Simulation summary

compound & space group & case & method & result \\
\hline
bismuth scandium selenide BiScSe$_{3}$ & #11 & - & an optimally tuned hybrid (PBE-based, with a spin-orbit correction) & calculated excess of the least direct gap over the band gap, by the optimally tuned hybrid 0.33 eV \\
Mg2Cd3TeS4 & I-4m2 & Na on Cd's site & the study of a defect (r2SCAN+rVV10, against HSE06's band edges, with one trapped carrier's self-interaction removed) & defect's formation energy in mid-gap, under the growth that favours it 0.39 eV \\
Ca-Cu-Zn compound Ca$_{2}$Cu$_{3}$Zn$_{2}$ & #63 & - & r2SCAN+rVV10 & density 5.22 g/cm³; energy above competing phases 46 meV/atom; cohesive energy 3.03 eV/atom; states at Fermi level 0.50 per eV per atom \\
CoTi$_{7}$C$_{16}$O$_{48}$ & #2 & - & r2SCAN meta-GGA & energy of formation -1.9 eV per atom \\
potassium palladium antimonide KPd$_{2}$Sb & #62 & - & r2SCAN meta-GGA & volume 23 Å³ per atom \\
Zn$_{16}$Hg$_{8}$Mg$_{8}$OS$_{31}$ (111) & #8 & - & r2SCAN meta-GGA & surface energy 0.5 J/m² \\
manganese iron silicide Mn$_{3}$FeSi$_{4}$ & #146 & (11$\bar{2}$3) surface & r2SCAN meta-GGA & surface energy 1.9 J/m² \\
TiP2S6 & Fdd2 & (100) surface & r2SCAN+rVV10 & surface energy 0.3 J/m² \\
calcium chromium niobium oxide Ca$_{2}$CrNbO$_{6}$ & #14 & (001) surface & r2SCAN meta-GGA & surface energy 1.4 J/m² \\
Rb2HgCl2F2 & I4/mmm & - & r2SCAN meta-GGA & mean electron mass 0.60 electron masses \\
K2MoF5 & C2/c & - & r2SCAN+rVV10 & volume 17 Å³ per atom \\
Mg4OF6 & P42/nmc & - & r2SCAN meta-GGA & bulk modulus 115 GPa \\